Simulation summary

Calculations on Ge₂BiSbSe₅ (Cm) with GGA-PBE (remark: doubtful) yield a hole eff. mass (directional harmonic avg.) of 0.334 m_0.
Experimentally, In (phase not stated) has a work function of 4.12 eV (polycrystal or average over low-index faces). With GGA-PBE, we obtain for the (001) surface of In (Fm-3m) (21.6 Å film) a work function Φ of 3.95 eV.
With r2SCAN meta-GGA, we obtain for the neutral point defect Vac_N (site 3 of 4) in YSc₂N₃ (P2/m) (24-atom cell) a mean outward displacement of first-shell atoms from the defect site of 0.067 Å and a maximum change in position of a host atom of 0.121 Å.
Calculations on Pb₄S₂SeTe (C2/m) with revTPSS yield a V/N of 28.7 Å^3/atom.
Calculations on a (010)-oriented surface of In₂GaPAs₂ (Cm) (8.3 Å film) with PBE0@PBE yield a theoretical lowest direct band-gap energy E_dir of 2.457 eV.
Calculations on NaLiMgMn₃O₈ (R3m) with HSE03 yield a theoretical electronic band gap of 3.08 eV.
Calculations on LiNbS₃ (R-3) with SevenNet-l3i5 (machine-learned potential) yield a Voigt–Reuss–Hill shear modulus of 15.28 GPa, a VRH Young's modulus of 40.12 GPa, a C11 of 69.39 GPa, a C12 of 30.79 GPa, a C13 of 20.84 GPa and a C33 of 47.01 GPa.
Calculations on the (001) surface of Hf2N2O (C2/c) (4.8 Å film) with LAK yield an ionisation energy of 2.78 eV.
With GGA-PBEsol, we obtain for a (11-20)-oriented surface of Sn₂GeSeTe₂ (P3m1) (4.3 Å film) a theoretical electronic band gap of 0.90 eV.
With r2SCAN meta-GGA, we obtain for Al₂B₃N₂P₃ (Cm) a theoretical electronic band gap of 0.00 eV.
Calculations on a (110)-oriented surface of Ru₂CoNi (Pmmm) (6.3 Å film) with r2SCAN meta-GGA (remark: doubtful) yield a work function Φ of 5.05 eV.
Calculations on the (110) surface of 3C-SiC (F-43m) (18.6 Å film, hydrogen-capped) with vdW-DF yield an ionisation energy of 5.36 eV.